[DFT (r2SCAN)] hexagonal BaPt2Zn3 [P6/mmm]: unscreened plasma frequency = 5.42 eV, √⟨v_F²⟩ = 7.61 ×10⁵ m/s, product of electrical resistivity ρ and carrier mean free path λ = 13.9 ×10⁻¹⁶ Ω m², ħω_p,min = 4.28 eV, largest principal value of ωp = 7.18 eV, resistivity–mean free path product along the best axis = 8.26 ×10⁻¹⁶ Ω m²
[DFT (r2SCAN)] orthorhombic Eu(HF2)2 [Fddd]: Bader partial charge averaged over Eu sites = 1.73 e, Bader partial charge averaged over H sites = 0.74 e, Bader partial charge averaged over F sites = -0.80 e
[DFT (r2SCAN)] BaPtGeO6 [P312]: Ba 5p electron count per atom (filled states) = 5.9, barycentre of the filled part of the Ba 5p band referenced to the valence band edge Ev = -10.73 eV, Pt 5d electron count per atom (filled states) = 7.1, barycentre of the filled part of the Pt 5d band referenced to the valence band edge Ev = -5.05 eV, Ge 4s electron count per atom (filled states) = 0.6, barycentre of the filled part of the Ge 4s band referenced to the valence band edge Ev = -7.34 eV
[r²SCAN+rVV10] Cs3Cd2GeBr9 [P-3m1]: me* = 0.25 m0
[DFT (r2SCAN)] orthorhombic MgNiRuGa [Pmmm]: closest Mg–Ni contact distance = 2.57 Å, closest Ru–Ga contact distance = 2.57 Å
[DFT (r2SCAN)] tetragonal Sc2Ag2In [P4/mbm]: real part of the dielectric constant at a wavelength of 633 nm = -0.47, ε2 at 633 nm = 19
[DFT (r2SCAN)] orthorhombic TaCo4B2 [Cmmm]: D(EF) = 0.51 per eV per atom
[DFT (r2SCAN)] tetragonal Mg3Ag2Sn [P4/mmm]: N(EF) including spin-orbit coupling = 0.31 per eV per atom
[DFT (r2SCAN)] Au4In2BiSb [I4/mmm]: E_form = -0.10 eV/atom
[r²SCAN+rVV10] monoclinic Sn2Se3S [Pm]: closest Sn–S contact distance = 2.60 Å, closest Sn–Se contact distance = 2.69 Å
[r²SCAN shifted to the HSE06 gap] tetragonal BaAl4As2O12 [I4/m]: direct absorption onset at α = 1 μm⁻¹ = 6.41 eV, computed excess of the optical onset over the energy gap = 0.49 eV, direct absorption onset at α = 10 μm⁻¹ = 6.87 eV, absorption coefficient at 589 nm from direct transitions = 0.00 per μm, η_max of an ideal 0.5 μm thick solar cell (direct transitions only) = 0.0 %
[DFT (r2SCAN)] monoclinic Mg7In2Al2 [C2/m]: perceptual lightness L* = 95, redness (a*) = 0.00, yellowness (b*) = 0.00, chroma C* = 0.00
[r²SCAN+U+rVV10] monoclinic Tl2VBr4Cl2 [C2/m]: EFG tensor eigenvalue Vzz for Tl = 1.79 ×10²¹ V/m², asymmetry parameter of the electric field gradient at Tl = 0.66, EFG tensor eigenvalue Vzz for V = 3.57 ×10²¹ V/m², asymmetry parameter of the electric field gradient at V = 0.01, size of the V NMR quadrupolar coupling CQ = 4.49 MHz, highest V NQR frequency = 0.963 MHz
[r²SCAN+rVV10] Ba2Mg2As3 [C2/m]: bulk modulus divided by modulus of rigidity = 1.47, speed of sound (longitudinal) = 4.41 km/s, vt = 2.63 km/s, average sound speed v_avg = 2.91 km/s, Debye temperature = 284 K, minimum lattice thermal conductivity = 0.58 W/(m K)
[DFT (r2SCAN)] tetragonal Ba4HfNb9O18 [P4/mmm]: unscreened plasma frequency = 2.59 eV, √⟨v_F²⟩ = 4.94 ×10⁵ m/s, product of electrical resistivity ρ and carrier mean free path λ = 37.5 ×10⁻¹⁶ Ω m², ħω_p,min = 0.49 eV, largest principal value of ωp = 3.15 eV, resistivity–mean free path product along the best axis = 25.5 ×10⁻¹⁶ Ω m²
[DFT (r2SCAN)] hexagonal RaOsO3 [P6_3/mmc]: E_form = -1.87 eV/atom
[DFT (r2SCAN)] triclinic BaRuO4Cl [P-1]: valence band effective density of states Nv at 300 K = 5.8e+20 per cm³, splitting between the top valence band and the next same-spin band = 0.00 eV, absolute VBM↑–VBM↓ separation = 1.24 eV
[DFT (r2SCAN)] PdIr2F9 [P321]: ρλ product along the least favorable axis = 157 ×10⁻¹⁶ Ω m², current spin polarization = -100 %
[DFT (r2SCAN)] tetragonal LaFeIrGe2 [I-4m2]: La 5d projected DOS at the Fermi level (states/eV per La atom) = 0.32, La 4f projected DOS at the Fermi level (states/eV per La atom) = 0.060, Fe 3d projected DOS at the Fermi level (states/eV per Fe atom) = 0.87, Ir 5d projected DOS at the Fermi level (states/eV per Ir atom) = 0.46, Ge 4s projected DOS at the Fermi level (states/eV per Ge atom) = 0.018, Ge 4p projected DOS at the Fermi level (states/eV per Ge atom) = 0.14
[DFT (r2SCAN)] monoclinic LaMn4B4 [P2/c]: La 5d electron count per atom (filled states) = 2.2, occupied La 5d band center relative to the Fermi level = -3.28 eV, La 4f electron count per atom (filled states) = 0.2, occupied La 4f band center relative to the Fermi level = -2.14 eV, Mn 3d electron count per atom (filled states) = 5.7, occupied Mn 3d band center relative to the Fermi level = -2.47 eV
[DFT (r2SCAN)] tetragonal ZrPt2Ag [P4/mmm]: unscreened plasma frequency = 4.79 eV, √⟨v_F²⟩ = 7.45 ×10⁵ m/s, product of electrical resistivity ρ and carrier mean free path λ = 16.5 ×10⁻¹⁶ Ω m², ħω_p,min = 4.01 eV, largest principal value of ωp = 5.14 eV, resistivity–mean free path product along the best axis = 14.0 ×10⁻¹⁶ Ω m²
[DFT (r2SCAN)] hexagonal Ba5In6 [P-6m2]: volume magnetization μ0M = 0.024 T, spin polarization at the Fermi level = -20 %
[r²SCAN+rVV10] monoclinic K2PuSnS4 [P2/m]: net spin moment = 0.00 Bohr magnetons per atom
[DFT (r2SCAN)] triclinic C20H14N4 [P-1]: r2SCAN-calculated gap in the absence of spin-orbit effects = 2.10 eV